CaRu₂Ge₂ (#139), at the r2SCAN equilibrium geometry / r2SCAN + Boltzmann transport with a constant mean free path (remark: this method missed its lab check; so anisotropic that a polycrystal's value can lie far from the mean) / ordinary weak-field Hall coefficient at 295 K (negative if electron-like) (field along a) -12.9 ×10⁻¹⁰ m³/C / ordinary weak-field Hall coefficient at 295 K (negative if electron-like) (field along c) 2.59 ×10⁻¹⁰ m³/C / ordinary weak-field Hall coefficient at 295 K (negative if electron-like) (averaged over directions) -7.74 ×10⁻¹⁰ m³/C
La₂NiGa₁₀ (#139), at the r2SCAN equilibrium geometry / PBEsol + Boltzmann transport with a constant relaxation time (remark: the same calculation in r2SCAN missed its lab check on Hall coefficients for a constant mean free path; a component's sign depends on the scattering that is assumed; so anisotropic that a polycrystal's value can lie far from the mean) / ordinary weak-field Hall coefficient at 295 K (negative if electron-like) (field along a) 8.35 ×10⁻¹⁰ m³/C / ordinary weak-field Hall coefficient at 295 K (negative if electron-like) (field along c) 4.00 ×10⁻¹⁰ m³/C / ordinary weak-field Hall coefficient at 295 K (negative if electron-like) (averaged over directions) 6.90 ×10⁻¹⁰ m³/C